Calculated properties

dielectric-dependent r2SCAN hybrid on r2SCAN geometries gives interstitial Al at the core of the basal 90° Shockley partial dislocation with C core atoms in hexagonal silicon carbide (SiC) [P63mc] (4H polytype, Burgers vector 1/3⟨1-100⟩, line along ⟨11-20⟩, glide plane (0001), core structure: glide set, with the double-period reconstruction, one defect per 12.3 Å of line) (remark: the same calculation in r2SCAN missed its lab check in Si) a binding energy to the dislocation (positive if they attract, Fermi level at mid-gap, charge +1 at the core and +3 in the bulk) of 3.73 eV.
DD-r2SCAN + one-dimensional multiphonon theory with HSE06 coupling predicts that a platinum atom occupying a tin lattice site in rutile tin dioxide [P42/mnm] (net spin 1 μB at charge +1 and 0 μB at charge 0) (remark: such values missed their lab check badly, and real capture can be far faster) has a direct multiphonon capture cross-section at 300 K (hole capture at charge 0) of 1.6e-15 cm².
PBEsol on HSE06 geometries gives a rhenium atom occupying a hafnium lattice site in monoclinic hafnium oxide [P21/c] (charge +2, spin 1/2, about C1 symmetry, nucleus: O with 1 Re at 1.89 Å and 2 Hf at 2.20 to 2.26 Å, 1.89 Å from the atom with the most spin) an isotropic ¹⁷O hyperfine coupling a of -1.16 MHz, an axial ¹⁷O hyperfine coupling b (A∥ = a + 2b) of -9.54 MHz, a quadrupole coupling eQVzz/h of ¹⁷O of -3.86 MHz and a net spin on the atom (in its Voronoi cell) of 0.056 electrons.
LAK on r2SCAN geometries predicts that an O atom (bonded to 3 Ga; 3.10 Å from the defect) at an O vacancy with one H 2.3 Å away (charge -1; as H on metal; the missing O was bonded to 3 Ga; the metals nearest to the vacant site are Ga at 1.0 Å, Ga at 1.7 Å, Ga at 3.0 Å, Ga at 3.5 Å and Ga at 3.6 Å) in amorphous Ga2O3 (remark: such values missed their lab check; a learned potential made the glass; metals trap two of the electrons; includes a lasting rearrangement of the glass) has a quadrupole coupling C_Q of ¹⁷O of 4.89 MHz.
LAK on r2SCAN geometries predicts that 4H-SiC (P63mc) with Mg on 1.56% of the C sites (7.6×10²⁰ cm⁻³) (periodic array of neutral dopants, site beside 4 Si (hexagonal), at the undoped r2SCAN lattice, site symmetry m, no spin-orbit coupling) (remark: not checked against measurements; another form is close in energy, and other methods may prefer it; other states lie between the host-like edges) has a computed gap between the doped cell's filled and empty bands (at the sampled k-points) of 0.661 eV.
r2SCAN gives the boron-beryllium pair (B_N–Be_B) in h-boron nitride [P63/mmc] (at the measured lattice, charge +3, atom: Be with 3 N at 1.73 to 1.78 Å and 1 B at 2.00 Å, part of the defect) a Bader charge of Be (ground state) of 1.68 e.
binary-encounter-Bethe (BEB) theory on Hartree-Fock orbitals with an ωB97M-V threshold predicts that gaseous GeF4(NMe3) (name: tetrafluoro(trimethylamine)germanium) (remark: this method missed its lab check) has a peak total electron-impact ionization cross section of 15.1 Å².
PBE0-D3(BJ)//ωB97X-D3(BJ) predicts that the gas-phase WO2(CH3)Cl···Al(CH3)3 adduct formed prior to ligand exchange to WO2(CH3)2 and Al(CH3)2Cl (singlet) (remark: not checked against measurements) has an enthalpy at 298 K relative to the separated reactants of -74.5 kJ/mol.